Calculated properties

Q: What does PBEsol give for BST 50/50 (BaSrTi₂O₆) in Amm2 (cell parameters taken from BaSrHf₂O₆)?
A: The mean distance to the closest neighbouring atom is 2.044 Å and the average nearest-neighbor distance at the 6-coordinate Ti site is 2.077 Å.

Task: estimate the r2SCAN result for Pb3ZrSn2O9 in P4/mmm (on the lattice of Pb3ZrTi2O9).
Answer: mean distance to the closest neighbouring atom 2.165 Å and average nearest-neighbor distance at the 6-coordinate Sn site 2.004 Å

Task: estimate the PBEsol result for ZrAl<sub>2</sub>CaO<sub>6</sub> in R32 (remark: doubtful: it includes the strain energy of another functional's geometry).
Answer: formation enthalpy -3.13 eV atom⁻¹

Task: estimate the r2SCAN result for Sc<sub>3</sub>BN<sub>4</sub> in I4/mmm.
Answer: volume per atom 10.5 A^3/atom